Computed values

Formula & Symmetry & System & Functional & net magnetic moment μ [μB per atom] \\
\hline
TiAg$_5$ & P4/mmm & using the ZrAg$_5$ cell parameters & LDA & 0.00 \\